crystal	theory	remark	log10(kf/s⁻¹) at 200 °C	log10(kf/s⁻¹) at 300 °C	log10(kf/s⁻¹) at 400 °C	base-10 logarithm of the per-site reverse rate constant in s⁻¹ at 300 °C and unit coverages
the reaction SiHCl2* → SiHCl* + Cl* on Ni-terminated δ-Ni2Si(100) (axes b < a < c)	harmonic transition-state theory on optB88-vdW//rev-vdW-DF2	the same calculation in rev-vdW-DF2 missed its lab check on barriers	10.3	10.7	11.0	9.8
MoCl3* dissociation to MoCl2* and Cl* on Mo/Si-terminated t-MoSi2(110)	harmonic transition-state theory on rev-vdW-DF2	this method missed its lab check on barriers; no saddle, and the path may rise further	11.7	11.8	11.9	11.4